We ran r2SCAN+rVV10 on one Ta atom on free-standing single-layer h-BN with one missing B atom, under 6% biaxial tensile strain (at its landing site) and found that its net Bader charge of Ta is 1.62 e, its Hirshfeld magnetic moment of Ta is 0.00 Bohr magnetons, its net magnetic moment (spin) is 0 Bohr magnetons and its shortest Ta-N distance is 1.91 angstrom.
When the reaction Al(acac)* + F* + Sn(acac)2(g) → Al(acac)2* + SnF(acac)(g) at a top Al atom (originally bonded to 3 F and 3 O) on fluorinated α-Al2O3(0001), with 10.2 F per nm² (in a rebuilt form of the surface, 1.37 nm² cell) is calculated with RPBE//r2SCAN+rVV10 (remark: not checked against measurements; crowded by its periodic images; the starting site has a lower form; the surface has many rebuilt forms, and lower ones may exist), the energy change on ligand uptake is 0.10 eV.
We ran r2SCAN+rVV10 on the reaction N-AlMe2* + N2H4 → N-AlMe(NHNH2)* + CH4 (co-reactant's ligand exchange; following N-H* + AlMe3 → N-AlMe2* + CH4; the grafted Al is bonded to one N and one NH2 of the surface) on AlN(10-10), with one NH2 on each top Al and one H on each top N (0.93 nm² cell) and found that its zero-point energy correction to the adsorption energy before reaction is 0.04 eV and its difference in zero-point energy between the separated products and the separated reactants (products minus reactants) is -0.03 eV.
When gaseous PH(tBu) (name: (tert-butyl)hydridophosphorus) is calculated with ωB97M-V without VV10//ωB97X-D3(BJ) (remark: not checked against measurements), the isotropic static electronic polarizability is 11.8 Å^3.
When the gas-phase dissociative ionization e⁻ + In(NHMe) → In⁺ + NHMe + 2 e⁻ is calculated with B2GP-PLYP-D3(BJ)//ωB97X-D3(BJ) (remark: not checked against measurements), the reaction threshold energy from thermochemistry at 0 K is 8.48 eV.
When the reaction Si2H6 → SiH2(SiH3)* + H* (opening one of the surface's Si-Si bonds) on H-terminated Si(110) (one H per top-layer Si atom) (slab cell with a surface area of 1.25 nm²) is calculated with optB88-vdW//r2SCAN+rVV10 (remark: not checked against measurements), the ΔEr for forming the adsorbed products from the non-interacting reactants is 0.73 eV.
We ran transition-state theory on r2SCAN+rVV10 on the etch step (*O)3Si(OH) + HF(g) → (*O)2SiF(OH) + *OH (HF breaking the Si-O back bond) on amorphous SiO₂ (4.1 OH/nm²) (site with one Si atom initially bonded to four O atoms (1.60, 1.63, 1.64, 1.64 Å), 1.45 nm² surface cell) (remark: this method missed its lab check on barriers; a higher saddle may lie on the way; one patch of a glass that a learned potential made; one site of one small amorphous model; the surface is metastable, as it has a lower form) and found that its log10 r (r in s⁻¹ per free site) from the gas phase at 1 Torr, 250 °C is -3.8, its log10 r (r in s⁻¹ per free site) from the gas phase at 1 Torr, 600 °C is -1.3, its log10 of the rate coefficient in s⁻¹ for crossing the activation barrier from the adsorbed state, 25 °C is -8.8, its log10 of the rate coefficient in s⁻¹ for crossing the activation barrier from the adsorbed state, 250 °C is 0.2 and its log10 of the rate coefficient in s⁻¹ for crossing the activation barrier from the adsorbed state, 600 °C is 5.0.
When H at an interstitial site in amorphous In-Ga oxide (In:Ga = 1:5 at. ratio) (mean over samples, Fermi level at the conduction band minimum, against ½H₂) is calculated with r2SCAN (remark: a learned potential made the glass; the activation energy is too high, to judge by measurements), the sum of the lowest formation energy and the long-range migration barrier, charge +1 is 0.62 eV.
We ran transition-state theory on optB88-vdW//r2SCAN+rVV10 on the reaction Ru(tmm)(CO)3 → Ru(tmm)(CO)2* + CO* (Ru(tmm)(CO)3 = tricarbonyl(trimethylenemethane)ruthenium) at a full inhibitor layer of CF3COOH (bound by CF3COOH → C2O2F3* + ½ H2; 5.6 per nm²), less one molecule per cell, on pristine (100) surface of TiN (1.78 nm² surface unit cell, gas-phase pressure of 10 Pa) (remark: not checked against measurements; from a constrained structure, not a true saddle; its electronic state is in doubt; the product can fall back, so it assumes a further step that takes 1 s; with estimated vibrations) and found that its lg(r_net / s⁻¹) per site, competing pathways excluded, T = 150 °C is -17.4, its lg(r_net / s⁻¹) per site, competing pathways excluded, T = 250 °C is -16.7 and its lg(r_net / s⁻¹) per site, competing pathways excluded, T = 350 °C is -16.1.
When (Gd,Ti):Hf₀.₅Zr₀.₅O₂, tetragonal P42/nmc, 12.5% Gd plus 6.25% Ti cation-site substitution with compensating vacancies on 3.12% of O sites (relaxed lattice parameters and positions (zero stress), one Hf₁₃Zr₁₃Gd₄Ti₂O₆₂ SQS, no configurational averaging) is calculated with r2SCAN (remark: the same calculation in r2SCAN+rVV10 missed its lab check; the polar phase is strongly distorted; the tetragonal cell is distorted, and is tetragonal only on average), the energy referenced to the polar Pca21 structure is -20.5 meV per formula unit.
We ran LDA on r2SCAN+rVV10 geometries on a T-phase (P42/nmc) HfO₂ (110) film with 4 layers of metal ions and vacuum on both sides ((a, b, c) = (3.6, 3.6, 5.2) Å for indexing, 2:1 F-for-O exchange on both faces, 2 O replaced per face per 26 Å² cell) (remark: not checked against measurements) and found that its parent-crystal ΔE vs. bulk monoclinic (P21/c) is 114.6 meV per cation.
When a Ga atom (neighbours O at 1.80, 1.81, 1.84 and 1.93 Å; nearest metal Zn at 3.07 Å; 4.36 Å from the defect) at an O vacancy (charge +1; the missing O was bonded to 2 Ga and 1 Zn; nearest metals Ga at 1.7 Å, Ga at 2.2 Å, Ga at 3.1 Å, Zn at 3.3 Å and Zn at 3.4 Å) in amorphous In-Ga-Zn oxide (In:Ga:Zn = 1:1:2) is calculated with r2SCAN (remark: not checked against measurements; a learned potential made the glass; this method's Ga and In couplings were 30 to 70% too small in two measured radicals; the isotropic part lacks core polarization; this form is never the stable one in HSE06), the isotropic component of the ⁶⁹Ga hyperfine coupling tensor is 93.0 MHz, the principal value of A(⁶⁹Ga) with the smallest magnitude is 89.0 MHz, the ⁶⁹Ga hyperfine coupling Ayy (intermediate-magnitude principal value) is 90.0 MHz and the largest-magnitude ⁶⁹Ga A-tensor principal component is 101 MHz.